First-principles data

GaBO2S (Ima2, No. 46) by r2SCAN → orientationally averaged effective hole mass (harmonic average) 3.334 m_e
GeSiO4 (C2/m), at 1.5 GPa by PBEsol → orientationally averaged effective hole mass (harmonic average) 1.253 m_e
LaSi2TaO8 (I-4m2, No. 119) by rSCAN (remark: doubtful) → orientationally averaged effective hole mass (harmonic average) 1.328 m_e
Sc2TaNbO8 (I-4, No. 82) by r2SCAN+rVV10 → orientationally averaged effective hole mass (harmonic average) 1.758 m_e
NaBiHf2O6 (P4mm, No. 99) by r2SCAN (remark: doubtful) → orientationally averaged effective hole mass (harmonic average) 1.803 m_e
MgCdZn2S4 (P3m1, No. 156), -3% uniaxial strain along [0001], other dimensions held by PBEsol → orientationally averaged effective hole mass (harmonic average) 0.479 m_e, strain-induced change in total energy 6.824 meV per atom, longitudinal stress in uniaxial tension (+) or compression (−) -3.637 GPa
GeSi4 (R3m, No. 160), +1.5% biaxial strain in the (0001) plane by PBE → orientationally averaged effective hole mass (harmonic average) 0.204 m_e
Ge3Sn3N8 (R3) by vdW-DF2 (remark: doubtful) → orientationally averaged effective hole mass (harmonic average) 1.931 m_e